According to r2SCAN+D3(BJ), InAl4BAs6 (P3m1) (remark: doubtful: it includes the strain energy of another functional's geometry) has an E_form of -0.3 eV/atom. At the PBEsol level, Cr3Ge (Fm-3m) (remark: doubtful) shows an E_form of 0.0 eV/atom. At the r2SCAN level, Sc2MnNi (P4/mmm) shows an E_form of -0.3 eV/atom. At the PBEsol+D3(BJ) level, AuGaS2 (P42/m) (remark: doubtful: it includes the strain energy of another functional's geometry) shows an E_form of -0.3 eV/atom. According to vdW-DF, ordered Hf1.5Zr0.5C (R-3m) (remark: doubtful: it includes the strain energy of another functional's geometry) has an E_form of -0.7 eV/atom. At the LDA level, InYAl2N4 (P3m1) (remark: doubtful: it includes the strain energy of another functional's geometry) shows an E_form of -1.2 eV/atom. According to LDA, MgZnPbMnO6 (R3) (remark: doubtful: it includes the strain energy of another functional's geometry) has an E_form of -1.8 eV/atom. According to PET-MAD-S 1.6 (machine-learned potential), Ag12AuSb3 (Fmm2) has an E_form of 0.0 eV/atom. At the PBEsol level, Li2TlAsS4 (I-42m) shows an E_form of -0.6 eV/atom. According to HSE06, Sr6In2O (Fm-3m) has an E_form of -0.8 eV/atom. At the LAK level, SrCo2O3 (Cmmm) (remark: doubtful: it includes the strain energy of another functional's geometry) shows an E_form of -1.8 eV/atom. At the PET-OMAD-S (machine-learned potential) level, Li4Zn3 (P6/mmm) shows an E_form of -0.1 eV/atom. At the r2SCAN+rVV10 level, MnPdSeS3 (Cm) shows an E_form of -0.5 eV/atom. According to r2SCAN, Mn3Fe2Ni (P3m1) has an E_form of 0.1 eV/atom. At the OFR2 level, ZrAg3 (P4/nmm) (remark: doubtful: it includes the strain energy of another functional's geometry) shows an E_form of 0.0 eV/atom. At the PBEsol level, Pb3TeSeI2 (Cm) shows an E_form of -0.6 eV/atom. At the optPBE-vdW level, CdHg2ZnS4 (P3m1) shows an E_form of -0.5 eV/atom. According to r2SCAN, Cs4Au2PBi (Amm2) has an E_form of -0.6 eV/atom. According to BLYP, AgAu6In2 (C2/m) (remark: doubtful: it includes the strain energy of another functional's geometry) has an E_form of 0.0 eV/atom. According to r2SCAN+rVV10, La12PdAuIn4 (P-62m) has an E_form of -0.5 eV/atom. At the rev-vdW-DF2 level, Ag2Bi2O2SSe (P4mm) shows an E_form of -0.7 eV/atom. According to RPA@r2SCAN, HfH2S2 (C2/m) has an E_form of -1.1 eV/atom. According to PET-OMAD-S (machine-learned potential), ZrSiSe (P4/nmm) has an E_form of -1.2 eV/atom. At the PET-MAD-S 1.6 (machine-learned potential) level, Pb4HgTe5 (I4/mmm) shows an E_form of -0.4 eV/atom. According to MACE-MPA-0 (machine-learned potential), CoCuAl6 (P-6m2) has an E_form of -0.2 eV/atom. According to r2SCAN, Ti3Ru3Si2Ge (P-6) has an E_form of -0.8 eV/atom. According to SOGGA11, Sc4NiIn3 (P4/mmm) (ferromagnetically ordered) has an E_form of -0.5 eV/atom. According to PBEsol, Ni2Ag2Sn3 (Amm2) has an E_form of 0.1 eV/atom. According to r2SCAN, Ru3Si2B2 (Cmmm) has an E_form of -0.2 eV/atom. At the HSE06 level, MgAgScSe3 (Cm) (remark: doubtful: it includes the strain energy of another functional's geometry) shows an E_form of -1.2 eV/atom. According to PBEsol, LuIrSi3 (I4mm) has an E_form of -0.8 eV/atom. According to RPA@r2SCAN, FeGaSn (Pmmm) (remark: not the ground state; doubtful: it includes the strain energy of another functional's geometry) has an E_form of 0.1 eV/atom.